Crystal, Space group, System, Method, Remark, Result
Ca5Se4Te, I4/m, "-3% biaxial strain in the (001) plane, other dimensions held", r²SCAN, -, calculated lowest direct band-gap energy E_dir 2.747 eV
monoclinic Ag1 Hg2 S2 Se2 Tl1, "Cm, monoclinic", -, HISS, -, calculated lowest direct band-gap energy E_dir 0.366 eV; direction-averaged hole mass mh (harmonic mean) 0.187 mₑ
Y3Ru2Cd, P4/mmm, -, GGA-PBEsol, doubtful, room-temperature resistivity 15.9 uOhm cm
monoclinic Al4 As1 Bi2 Sb1, "P2/m, monoclinic", at 1 GPa, GGA-PBEsol, -, first-shell Al bond distance (max.) 3.030 Å; relative volume change -1.490 %
rhombohedral Al1 Ca1 Zn2, "R-3m, rhombohedral", -, r2SCAN+D3(BJ), doubtful: it includes the strain energy of another functional's geometry, E_form -0.22 eV/atom
tetragonal Ir2 Rh1 Ta1, "P4/mmm, tetragonal", -, PET-OMAD-S (machine-learned potential), -, B0 297 GPa
ScYAuAg, F-43m, -, rSCAN, -, calculated energy gap 0.00 eV
orthorhombic Be2 Cd3 S1 Te4, "Imm2, orthorhombic", at 2 GPa, GGA-PBEsol, -, mean atomic volume 25.7 Å3/atom